Computed values

LAK predicts that perovskite Ti3AlC has a ΔH_f of -0.64 eV atom⁻¹.